{"formula": "unsupported 6-cation-layer (001) slab cleaved from ferroelectric o-HfO2 (Pca21)", "case": "polar axis ∥ c, H2O coverage of 2 per 26 Å² cell on each face, face signs from as-cut P", "xc": "one-shot HSE06 on r2SCAN+rVV10 orbitals and geometries", "remark": "not checked against measurements; the film left that phase as it relaxed, and what it became depends on the search; sensitive to the arrangement of H; the k-mesh can miss a band edge", "IP of the P+ surface [eV]": 7.78, "VBM depth below the vacuum level of the negative polar face [eV]": 7.78, "χ (P⁺ surface) [eV]": 1.92, "electron affinity of the negative polar surface [eV]": 1.91, "theoretical band gap (counting any surface states) [eV]": 5.86}